First-principles data

1. amorphous InGaZnO4, O atom (bonded to 2 In and 2 Ga; 3.60 Å from the defect) at interstitial H (charge -1; as H on metal; nearest metals Zn at 1.7 Å, In at 2.1 Å, Zn at 2.9 Å, Ga at 3.0 Å and In at 3.2 Å): r²SCAN (remark: such values missed their lab check; a learned potential made the glass; usually not the lowest form at this charge; includes a lasting rearrangement of the glass) oxygen-17 quadrupolar coupling C_Q -2.65 MHz, asymmetry parameter η of the electric field gradient tensor 0.45
2. amorphous In-Ga oxide (In:Ga = 1:2), O atom (bonded to 1 In and 2 Ga; 3.91 Å from the defect) at an O vacancy holding two H (charge +2; as one H on metal and a hydroxyl; the missing O was bonded to 4 Ga; nearest metals Ga at 1.8 Å, Ga at 2.0 Å, Ga at 2.2 Å, Ga at 2.2 Å and Ga at 3.3 Å): r²SCAN (remark: such values missed their lab check; a learned potential made the glass) oxygen-17 quadrupolar coupling C_Q 4.99 MHz, asymmetry parameter η of the electric field gradient tensor 0.38
3. amorphous InGaZnO_x (In/Ga/Zn molar ratio 1/3/2), O atom (bonded to 2 Ga and 1 Zn; 3.07 Å from the defect) at an O vacancy holding one H (charge -1; as H on metal; the missing O was bonded to 2 Ga and 1 Zn; nearest metals Zn at 1.9 Å, Ga at 2.0 Å, Ga at 2.7 Å, Ga at 3.2 Å and In at 3.4 Å): LAK on r2SCAN geometries (remark: such values missed their lab check; a learned potential made the glass; metals trap two of the electrons, and in HSE06 such forms are almost never as stable as charge +1) oxygen-17 quadrupolar coupling C_Q 4.43 MHz
4. amorphous indium gallium oxide with an atomic In:Ga ratio of 1:1, O atom (bonded to 3 Ga at 1.80 to 1.99 Å), defect-free, quenched sample 1: r²SCAN (remark: such values missed their lab check; a learned potential made the glass) oxygen-17 quadrupolar coupling C_Q 5.18 MHz, asymmetry parameter η of the electric field gradient tensor 0.43